{"compound": "LiAlS₂", "space_group": "R3m", "method": "PBE+D3", "calculated band gap [eV]": 1.59}
{"compound": "ordered Mg₀.₈Zn₀.₂O", "system": "(100) slab, ~9 Å thick ({211} of the parent cubic lattice), outermost Mg replaced by Sn", "method": "HSE06", "ionization energy [eV]": 6.23}